Task: estimate the DFT-r2SCAN result for IrPdAl2 (P4/mmm).
Answer: real part of the dielectric function at 633 nm -1.1 and imaginary relative permittivity (2nk) at 633 nm 13

Task: estimate the DFT-r2SCAN result for Ga4IrRh2Ba (R-3m).
Answer: intraband plasma frequency 3.95 eV, rms electron group velocity at EF 5.23 ×10⁵ m/s, bulk resistivity × electron mean free path 18.2 ×10⁻¹⁶ Ω m², lowest free-carrier plasma energy 1.46 eV, ωp,max 4.73 eV and best-axis ρλ 12.9 ×10⁻¹⁶ Ω m²